Simulation summary

1. Sc3ReC4 (Immm, #71): r2SCAN bulk modulus B 203 GPa
2. Cu2HgGeTeSe3 (Cm): r2SCAN+rVV10 cell volume per atom 24.1 A^3/atom
3. samarium(III) telluride (Sm2Te3) (Pnma, #62): r2SCAN shear modulus G 28 GPa, E 72 GPa
4. CsNb2O4 (Pmm2, #25), compare: mixture: RPBE GGA-RPBE atomic volume 16.98 A^3/atom, E_form (GGA-RPBE) -2.189 eV atom⁻¹, maximum local magnetic moment (RPBE) 0.00 μB
5. K3BaSc4AsSe7 (Cm, #8), neutral Se vacancy (V_Se): r2SCAN ΔM_tot per vacancy 0.00 μB
6. RuGe (Pm-3m, #221), (110) facet: learned potential, on a structure that it relaxed and DFT didn't E_ads of OH (MLIP energy and geometry, no DFT relaxation) 0.42 eV
7. Tl4SiCS6 (P-1, #2), (10-1) facet: r2SCAN+rVV10 specific surface energy 0.24 J m⁻²
8. Na10TaGaP6 (Cm, #8): GW (G0W0@r2SCAN) computed energy gap 2.28 eV